{"compound": "SrCu3Zn", "space_group": "Imma", "method": "r2SCAN", "ωp [eV]": 4.41, "rms band velocity at the Fermi level [×10⁵ m/s]": 5.59, "resistivity–mean free path product (ρλ) [×10⁻¹⁶ Ω m²]": 15.0, "smallest intraband plasma frequency [eV]": 3.67, "maximum Drude plasma frequency [eV]": 4.89, "ρ × λ (best axis) [×10⁻¹⁶ Ω m²]": 12.6}
{"compound": "ScAgSn", "space_group": "P-62m", "method": "r2SCAN", "ωp [eV]": 1.57, "rms band velocity at the Fermi level [×10⁵ m/s]": 3.33, "resistivity–mean free path product (ρλ) [×10⁻¹⁶ Ω m²]": 68.0, "smallest intraband plasma frequency [eV]": 1.31, "maximum Drude plasma frequency [eV]": 1.99, "ρ × λ (best axis) [×10⁻¹⁶ Ω m²]": 44.9}
{"compound": "MgMn₂B₆", "space_group": "Immm, No. 71", "method": "r2SCAN", "ωp [eV]": 2.72, "rms band velocity at the Fermi level [×10⁵ m/s]": 2.90, "resistivity–mean free path product (ρλ) [×10⁻¹⁶ Ω m²]": 21.3, "smallest intraband plasma frequency [eV]": 2.49, "maximum Drude plasma frequency [eV]": 3.02, "ρ × λ (best axis) [×10⁻¹⁶ Ω m²]": 16.6}
{"compound": "Zr₅Ir₃", "space_group": "P6₃/mcm, No. 193", "method": "r2SCAN", "ωp [eV]": 2.66, "rms band velocity at the Fermi level [×10⁵ m/s]": 2.52, "resistivity–mean free path product (ρλ) [×10⁻¹⁶ Ω m²]": 19.6, "smallest intraband plasma frequency [eV]": 1.99, "maximum Drude plasma frequency [eV]": 3.66, "ρ × λ (best axis) [×10⁻¹⁶ Ω m²]": 11.6}
{"compound": "SrIrIn₃Ga", "space_group": "Pmma, No. 51", "method": "r2SCAN", "ωp [eV]": 3.80, "rms band velocity at the Fermi level [×10⁵ m/s]": 6.57, "resistivity–mean free path product (ρλ) [×10⁻¹⁶ Ω m²]": 23.4, "smallest intraband plasma frequency [eV]": 3.10, "maximum Drude plasma frequency [eV]": 4.14, "ρ × λ (best axis) [×10⁻¹⁶ Ω m²]": 19.7}
{"compound": "Au2InGa", "space_group": "C2/m", "method": "r2SCAN", "ωp [eV]": 8.42, "rms band velocity at the Fermi level [×10⁵ m/s]": 13.1, "resistivity–mean free path product (ρλ) [×10⁻¹⁶ Ω m²]": 9.50, "smallest intraband plasma frequency [eV]": 7.94, "maximum Drude plasma frequency [eV]": 8.78, "ρ × λ (best axis) [×10⁻¹⁶ Ω m²]": 8.94}
{"compound": "YbAgSi", "space_group": "P-62m", "method": "r2SCAN", "ωp [eV]": 2.77, "rms band velocity at the Fermi level [×10⁵ m/s]": 1.65, "resistivity–mean free path product (ρλ) [×10⁻¹⁶ Ω m²]": 17.6, "smallest intraband plasma frequency [eV]": 2.47, "maximum Drude plasma frequency [eV]": 3.30, "ρ × λ (best axis) [×10⁻¹⁶ Ω m²]": 12.9}
{"compound": "TaIrCu", "space_group": "Imm2, No. 44", "method": "r2SCAN", "ωp [eV]": 4.98, "rms band velocity at the Fermi level [×10⁵ m/s]": 5.29, "resistivity–mean free path product (ρλ) [×10⁻¹⁶ Ω m²]": 11.1, "smallest intraband plasma frequency [eV]": 2.83, "maximum Drude plasma frequency [eV]": 6.26, "ρ × λ (best axis) [×10⁻¹⁶ Ω m²]": 6.45}